Mg2PbHgSe4 (space group P3m1), 2 + 2 superlattice
functional: r²SCAN
ρ: 5.347 g/cm^3
nearest-neighbor distance averaged over all atoms: 2.639 angstrom
lattice parameter a: 4.301 angstrom
unit cell dimension c: 29.94 angstrom
average distance d_avg from Hg to the 4 nearest atoms: 2.668 angstrom
average distance d_avg from Pb to the 4 nearest atoms: 2.953 angstrom